compound & symmetry & case & functional & remark & result & experimental value \\
\hline
Ru2V5 & C2/m & (100) face, film thickness 9.3 Å & PBEsol & - & DOS within ~0.2 eV of EF 1.075 states/eV per atom & - \\
Al6CuRu5 & C2/m & Si substitutional on Al (SiAl) (next to 6 Al, 2 Cu and 6 Ru), 1/12 substitution & r2SCAN-L & - & DOS within ~0.4 eV of EF 0.415 states/eV per atom & - \\
LaO6Sc2Y & Pmn21 & neutral Sc-on-Y antisite defect (ScY), supercell of 40 atoms & HSE06 & - & avg. 1NN radial relaxation around the defect (+ outward, − inward) -0.098 angstrom; maximum atomic displacement in the host lattice 0.171 angstrom & - \\
B2Ga2O7Sr & Cmcm & neutral native Ga interstitial (Ga(i)), supercell of 48 atoms & r²SCAN & - & net magnetic moment of the simulation cell (spin only) 1 μ_B; maximum local spin moment 0.137 μ_B & - \\
FeO8RbS2 & P-3 & neutral vacant O site (VO) (2-fold site), supercell of 36 atoms & DD-PBE0 & not the ground state & calculated largest energy gap near the Fermi level 3.779 eV; calculated highest occupied to lowest unoccupied eigenvalue gap 3.779 eV; net magnetic moment of the simulation cell (spin only) 15 μ_B; maximum local spin moment 4.230 μ_B & - \\
CaFSe2Y & P4/nmm & (100) face, film thickness 5.9 Å & HSE06 & doubtful: the cell's symmetry or starting geometry may have kept it from a lower structure & calculated energy gap 0.32 eV & - \\
HgIn2Te2 & P-1 & - & HSE12s & - & DOS within ~0.4 eV of EF 0.315 states/eV per atom & - \\
AsB & - & (110) film, thickness ≈ 12 Å & WC & doubtful: the gap is so narrow that the bands may be crossed or inverted & calculated minimum vertical band gap 1.179 eV & - \\
AuGa7La2 & P-4m2 & neutral He interstitial defect (He(i)), supercell of 30 atoms & r²SCAN & - & maximum atomic displacement in the host lattice 0.255 angstrom & - \\
F4FeMg & C2/c & Cl substitutional on F (ClF) (next to 1 Fe and 2 Mg), 1/16 substitution & PBEsol+DMFT & - & long-time d-shell moment in the paramagnet (maximum over sites) 3.932 μ_B; largest instantaneous d-shell magnetic moment 3.941 μ_B & - \\
S4TeZr & P2/m & sheet, 2 monolayers & LDA & doubtful & orientationally averaged effective hole mass (harmonic average) 0.150 m₀ & - \\
Pt3Se5Te & - & Bi substitutional on Te (BiTe) in a sheet, 1/4 substitution & r²SCAN & - & unit cell dimension a 6.486 angstrom; thickness d from the bottommost to the topmost atom 2.968 angstrom; avg. dopant–NN distance (3 neighbors) 2.732 angstrom; relative change in area per atom -0.195 % & - \\
AgS2Y & P-421m & (001) face, film thickness 16.3 Å & r2SCAN+SOC & - & ionization potential 5.37 eV & - \\
CdHg2Mg2S4Se & Imm2 & - & PBEsol & - & mean atomic volume 19.8 Å³/atom & - \\
HfNb4N5 & I4/m & (100) surface, 10.5 Å film & HISS & - & electron work function 3.12 eV & - \\
Al11Co & P-3m1 & - & PBEsol & - & DOS within ~0.4 eV of EF 0.480 states/eV per atom; spin polarization ratio near the Fermi energy -8.38 %; maximum local spin moment 0.579 μ_B & - \\
In3Pd2 & P-3m1 & Sn substitutional on Pd (SnPd), 25% Sn substitution & OFR2 & - & DOS within ~0.4 eV of EF 0.432 states/eV per atom & - \\
PtSnTi6 & Pm-3 & Au substitutional on Pt (AuPt), 1/4 substitution & rev-vdW-DF2 & doubtful: it includes the strain energy of another functional's geometry & substitution energy 0.87 eV & - \\
W & Im-3m & La substituting for W, 3.12% La & r²SCAN & - & DOS within ~0.4 eV of EF 0.440 states/eV per atom & - \\
rock-salt PbSe & Fm-3m & Hf substitutional on Pb (HfPb), 12.5% Hf substitution & TPSS & - & calculated largest energy gap near the Fermi level 0.648 eV; calculated highest occupied to lowest unoccupied eigenvalue gap 0.000 eV & undoped PbSe (halite, Fm-3m): band gap 0.27 eV \\
Nb3Ta8 & C2/m & - & PET-OMat-S (machine-learned potential) & - & bulk modulus B0 181 GPa & - \\
MoNiP & P-62m & - & LDA & doubtful: it includes the strain energy of another functional's geometry & formation energy -0.67 eV atom⁻¹ & - \\
CsFeH6MgRb & P3m1 & - & AM05 & doubtful & orientationally averaged effective hole mass (harmonic average) 8.088 m₀ & - \\
MoPd5 & - & (10-10) film, film thickness ca. 8 Å, Miller–Bravais indices {11-20} in the hexagonal parent, Ni substitution at the outermost Pd positions & PBEsol & - & average nearest-neighbour interatomic distance 2.464 angstrom; thickness d from the bottommost to the topmost atom 6.342 angstrom; nearest-neighbour separation between a substitutional atom and the host film 2.420 angstrom & - \\
CuSnZr & P-6m2 & As substitutional on Sn (AsSn), 1/12 substitution & SOGGA & doubtful: it includes the strain energy of another functional's geometry & substitution energy -0.22 eV & - \\
CsLiCu2Br4 & I222 & (100) surface, 9.8 Å film & PBEsol & - & CBM depth below vacuum 2.80 eV & - \\
Sc2Te3 & Fddd & - & LDA & doubtful: it includes the strain energy of another functional's geometry & formation energy -1.22 eV atom⁻¹ & - \\
AgCl7Cs2 & I4/mmm & (010) face, film thickness 15.1 Å & HSE06 & - & calculated energy gap 1.79 eV & - \\
BaLa3S4 & Cmmm & - & SevenNet-l3i5 (machine-learned potential) & - & mean atomic volume 27.0 Å³/atom & - \\
Sr3Cr2O8 & C2 & (100) surface, 8.6 Å film & LDA & doubtful: it includes the strain energy of another functional's geometry & surface energy per unit area 1.00 J m-2 & - \\
Al4MnPt2 & R-3m & - & PBEsol+SOC & - & DOS within ~0.2 eV of EF 0.684 states/eV per atom; maximum local spin moment 2.045 μ_B; magnitude of the largest atomic orbital magnetic moment 0.055 μ_B & - \\
Mg3RhPt2In3 & P-62m & (10-10) surface, 13.3 Å film & PET-OMat-S (machine-learned potential) & - & surface energy per unit area 0.96 J m-2 & - \\